Calculated properties

At the r²SCAN with half a core hole level, an O atom (neighbours Ga at 1.86 Å (which has 5 O), Ga at 1.90 Å (5 O), Ga at 1.92 Å (5 O)) in amorphous Ga2O3 (defect-free, quenched sample 1, 1 eV broadening, energy scale calibrated to ZnO's measured peak) (remark: not checked against measurements; a learned potential made the glass) shows an O K-edge XANES peak height (absolute cross section, peak 1 of 3) of 1.30 Mb, a cross section at the 2nd of 3 maxima in the O K-edge NEXAFS of 1.02 Mb and an O K-edge XANES peak cross-section (peak 3 of 3) of 1.01 Mb. According to rev-vdW-DF2, the reaction MoOF* → MoO* + F* on Mo(111) (remark: this method missed its lab check) has a transition-state energy relative to the adsorbed reactant of 0.42 eV.